PBEsol gives MgMn2Zn3S2Se4 (space group Cm, no. 8) a total magnetic moment per atom of 0.83 Bohr magnetons per atom.
PBEsol gives Fe2Pd7 (space group P-31m, no. 162) (in the Fe2Ni7 lattice) a total magnetic moment per atom of 0.78 Bohr magnetons per atom.
BEEF-vdW gives NbNi4 (space group R-3m) a total magnetic moment per atom of 0.35 Bohr magnetons per atom.
r2SCAN predicts that LaCuTa2O7Cl (space group P4/mmm, no. 123) has a total magnetic moment per atom of 0.08 Bohr magnetons per atom.
r2SCAN gives V2RuPt3Si4 (space group P-4m2, no. 115) (at 15 GPa) a total magnetic moment per atom of 0.30 Bohr magnetons per atom.
HISS predicts that Fe3Pt4In (space group Pmmm, no. 47) (in the Fe3Pt4Al lattice) has a total magnetic moment per atom of 1.34 Bohr magnetons per atom.
PBEsol predicts that Co3In2B2 (space group Cmmm, no. 65) has a total magnetic moment per atom of 0.02 Bohr magnetons per atom.
PBEsol+SOC predicts that ZnNiO2 (space group Pmmm) has a total magnetic moment per atom of 0.00 Bohr magnetons per atom.
LDA predicts that La2Rh4NiAs3 (space group P-4m2, no. 115) has a total magnetic moment per atom of 0.00 Bohr magnetons per atom.
OFR2 gives Fe7Pt (space group Pmmm, no. 47) a total magnetic moment per atom of 2.39 Bohr magnetons per atom.
TM predicts that NbCo4Pt (space group F-43m) has a total magnetic moment per atom of 0.89 Bohr magnetons per atom.
EV93 predicts that MnFe3Ni8 (space group Fmmm, no. 69) ([001]–[010] shear strain: +1.5%) has a total magnetic moment per atom of 1.38 Bohr magnetons per atom.